Simulation summary

ScAuZnAl, slab model of the (110) surface, about 9 Å thick, with Hg for the outermost Zn
functional: PBEsol
work function: 4.29 eV

Cu2Al in Cmcm, (001) surface, 10.6 Å film
functional: LDA
work function: 4.92 eV

TiNiCu2, (001) film, about 10 Å thick ({001} on the underlying tetragonal axes), with Ag for the outermost Cu
functional: r²SCAN
work function: 4.14 eV

Bi₂InSbTe₆, slab model of the (010) surface, about 10 Å thick (on the ordered crystal's own axes)
functional: HISS
remark: doubtful: this k-mesh is coarse for a metal
work function: 4.43 eV

tetragonal RhCu(1 0 1) surface in No. 141, 9.9 Å film
functional: rVV10
work function: 5.13 eV

Mg6PtAg2 in P-3m1, (10-11) surface, 11.0 Å film
functional: r²SCAN
work function: 3.33 eV

Hf3SiN in Cmcm, (110) surface, 9.6 Å film
functional: PBEsol
work function: 3.69 eV

MoAl2 in Cmcm, (001) surface, 7.3 Å film
functional: HSE06
work function: 4.12 eV

L12 Fe₃Pt(3 1 1) surface in No. 221, 6.6 Å film
functional: PBEsol
work function: 4.59 eV

rhombohedral Co₂Al₃(101̄1) surface in No. 166, 7.1 Å film
functional: r2SCAN+rVV10
work function: 4.30 eV

Ag4SnSe5 in I4/m, (001) surface, 10.9 Å film
functional: LDA
work function: 5.04 eV

orthorhombic TaRh₂(0 0 1) surface in No. 63, 7.8 Å film
functional: r2SCAN+SOC
work function: 4.64 eV

cubic WAl(0 0 1) surface in No. 227, 10.9 Å film
functional: PBEsol
work function: 4.13 eV

monoclinic Nb₂Al₃(1 0 0) surface in No. 12, 3.5 Å film
functional: LDA
work function: 3.80 eV

NbMo₃S₈, neutral Mo-site vacancy (V_Mo) (site 2 of 3) in a sheet, 36-atom cell
functional: r²SCAN
work function: 6.04 eV

cubic Cs₂TcBr₆(1 1 0) surface in No. 225, 11.1 Å film
functional: r2SCAN+SOC
work function: 5.54 eV

Sr4Sn2Bi5 in P2/m, (100) surface, 16.0 Å film
functional: HSE06
work function: 4.12 eV

MgY₂Au, slab model of the (110) surface, about 8 Å thick, with Cu for the outermost Au
functional: vdW-DF-cx
work function: 3.56 eV

monoclinic Y₃Cu₄Zn₂(1 1 0) surface in No. 12, 11.6 Å film
functional: BEEF-vdW
work function: 3.70 eV

Rh2Sb in Pnma, (100) surface, 5.7 Å film
functional: rev-vdW-DF2
work function: 4.50 eV

Ti5In, (010) film, about 12 Å thick
functional: HSE12
work function: 4.04 eV

hexagonal Y₃PtGa₃Sn₂(101̄0) surface in No. 189, 18.8 Å film
functional: r2SCAN+SOC
work function: 3.30 eV

trigonal LaScNi₂Ga₂(101̄0) surface in No. 164, 14.7 Å film
functional: PBEsol
remark: doubtful: the cells may differ in a second way, such as a distortion that only some of them made, so their differences needn't come from the stated change
work function: 3.70 eV

NiAgZn4, (100) film, about 13 Å thick ({001} on the underlying tetragonal axes), with Cu for the outermost Zn
functional: PBEsol
work function: 4.63 eV

tetragonal Pt₂CuAl(1 0 0) surface in No. 139, 6.0 Å film
functional: r2SCAN+SOC
work function: 4.98 eV

CaMgLa2 in P4mm, (110) surface, 7.8 Å film
functional: HSE06
work function: 2.85 eV

orthorhombic RuSb(0 1 0) surface in No. 62, 3.8 Å film
functional: r²SCAN
work function: 4.82 eV

PdAu3Sn6 in P21/c, (001) surface, 14.4 Å film
functional: HSE06
remark: doubtful: the cells may differ in a second way, such as a distortion that only some of them made, so their differences needn't come from the stated change
work function: 4.17 eV

HfCoAl in P-62m, (10-10) surface, 5.9 Å film
functional: HSE06
work function: 3.49 eV

orthorhombic TiPdAu₂(0 0 1) surface in No. 59, 9.9 Å film
functional: PBEsol
work function: 4.85 eV

tetragonal V₄Pt₅Au(1 1 0) surface in No. 123, 7.6 Å film
functional: r²SCAN
work function: 4.93 eV

γ-manganese dioxide(0 0 1) surface in No. 12, 6.0 Å film
functional: LDA
remark: not the ground state
work function: 6.91 eV
experiment: MnO2 (β, P42/mnm): work function = 5.38 eV (pyrolytic, n-type, high vacuum after heat treatment)